Calculated properties

When MnPt2Zn8 (space group No. 71) is calculated with SOGGA (remark: not the ground state), the average DOS within approximately ±0.4 eV of the Fermi level is 0.388 states/eV per atom, the spin polarization ratio near the Fermi energy is -20.54 % and the maximum site-projected spin moment is 3.157 μB. When a (111) film of YSn3 (about 11 Å thick, with Pb for the outermost Sn) is calculated with rev-vdW-DF2, the work function is 3.95 eV. When a neutral Pd monovacancy (V_Pd) (site 3 of 4) in Pd5Bi2 (space group No. 2) (28-atom cell) is calculated with PBEsol, the average DOS within approximately ±0.4 eV of the Fermi level is 0.494 states/eV per atom. We ran r²SCAN on the (110) surface plane of Hf5MnFe4 (space group No. 123) (8.8 Å film) (remark: doubtful) and found that its γ_surf is 2.05 J/m². We ran r²SCAN on the (11-20) surface plane of BaBi2O6 (space group No. 162) (8.4 Å film) and found that its E_vac − E_VBM is 7.21 eV. We ran HSE12 on the (010) surface plane of BaCu2Al (space group No. 59) (13.9 Å film) (remark: doubtful: it includes the strain energy of another functional's geometry) and found that its γ_surf is 0.82 J/m². When a neutral As monovacancy (V_As) in Sc3As2Te (space group No. 139) (30-atom cell) is calculated with r²SCAN, the average outward movement of the atoms coordinating the defect site is 0.152 angstrom and the maximum host-atom displacement Δr_max is 0.267 angstrom. When the (11-20) surface plane of SrMgGa4 (space group No. 187) (4.4 Å film) is calculated with r2SCAN+D3(BJ), the work function is 3.67 eV. When Zr3Hf2TiPd6 (space group No. 65) is calculated with LDA (remark: doubtful: it includes the strain energy of another functional's geometry), the ΔH_mix relative to ZrTiPd2 (P4/mmm) and ZrHfPd2 (P4/mmm) is 2.971 meV per atom. We ran r²SCAN on ZnCu4 (space group C2/m) and found that its volume is 11.9 Å^3/atom. We ran PBEsol on the (100) surface plane of TiMn2Ga3 (space group No. 65) (5.7 Å film) (remark: doubtful) and found that its γ_surf is 1.60 J/m². We ran GAM on the neutral Ag self-interstitial (Ag_i) in AgCuIn4 (space group No. 69) (24-atom cell, from the pure elements) (remark: doubtful: it includes the strain energy of another functional's geometry) and found that its E_f is 1.17 eV. We ran MACE-MPA-0 (machine-learned potential) on HfZr3O8 (space group Pm) and found that its volume is 10.5 Å^3/atom. When double perovskite MgNd2TiO6 is calculated with SevenNet-0+D3(BJ) (machine-learned potential) (remark: without LO-TO splitting), the ω_max(Γ) is 686 1/cm. We ran OFR2 on a neutral H interstitial in Pt4Si (space group P4/nmm) (40-atom cell) and found that its average DOS within approximately ±0.4 eV of the Fermi level is 0.585 states/eV per atom. We ran PBEsol+DMFT on Hf3Mn3GaSb2 (space group No. 189) and found that its highest long-lived on-site d-electron moment in the paramagnetic (PM) phase is 2.970 μB and its largest unscreened (instantaneous) d-shell local moment is 3.272 μB. When Mn2Ge (space group No. 69) is calculated with PBEsol+DMFT, the calculated band gap is 0.00 eV. We ran HSE06 on the (100) surface plane of Hg4ZnSe2Te3 (space group No. 44) (4.4 Å film) and found that its calculated lowest direct bandgap is 1.740 eV. When a neutral interstitial Cu atom (Cu_i) in Sr2ScO3Cl (space group No. 129) (28-atom cell) is calculated with HSE06 (remark: doubtful: a hybrid seldom loses a moment, so this one has probably kept a false state from its start), the calculated largest gap near EF is 3.981 eV, the calculated energy gap between occupied and unoccupied states is 0.000 eV, the net spin magnetic moment per cell is 0.000 μB and the maximum site-projected spin moment is 0.000 μB. When the (010) surface plane of Sc2Ru3Al (space group No. 65) (19.7 Å film) is calculated with r²SCAN, the work function is 4.26 eV. We ran PBEsol on the (110) surface plane of ScTa4Fe5 (space group No. 123) (8.6 Å film) and found that its mean distance to the closest neighbouring atom is 2.488 angstrom, its separation of the film's two opposite outermost atomic planes is 6.941 angstrom and its smallest interatomic separation is 2.343 angstrom. We ran PET-OMat-S (machine-learned potential) on Ni2Cu4SnSb7 (space group Pm) and found that its elastic Debye temperature θD is 202.2 K. When the (10-11) surface plane of Cs2Sb2Al2O7 (space group No. 164) (8.7 Å film) is calculated with HSE06, the mean distance to the closest neighbouring atom is 1.962 angstrom, the separation of the film's two opposite outermost atomic planes is 7.682 angstrom and the smallest interatomic separation is 1.649 angstrom. When a neutral Y monovacancy (V_Y) in YNiO3 (space group No. 167) (40-atom cell) is calculated with PBEsol+DMFT, the highest long-lived on-site d-electron moment in the paramagnetic (PM) phase is 0.662 μB and the largest unscreened (instantaneous) d-shell local moment is 1.382 μB.